First-principles data

Within HSE, the (010) surface plane of Rb2U2O7 (rubidium diuranate) (space group P21/c) (top layer 2 O, then RbUO, from the bulk band edges) is found to have an electron affinity of 1.59 eV.
Within r²SCAN+rVV10, WSe2 (tungsten diselenide) (space group C2/m) is found to have a shortest contact between layers of 3.77 Å.
Within r²SCAN with HSE06 band edges, Ho on Y's site in xenotime YPO4 (space group I41/amd) (in the growth that favours it most) is found to have a formation energy with Fermi level in mid gap of 0.13 eV.
A vacancy on the F sublattice in Ba2CaF6 (space group Immm) (Wyck. 4h, x/a = 0, y/b = 0.28, z/c = 0.5) was studied in r²SCAN with HSE06 band edges (remark: further charges may be stable), where its transition level above valence band (+1/0) equals 7.36 eV, its transition level below conduction band (+1/0) equals 1.30 eV, its transition level above valence band (0/-1) equals 8.28 eV and its transition level below conduction band (0/-1) equals 0.38 eV.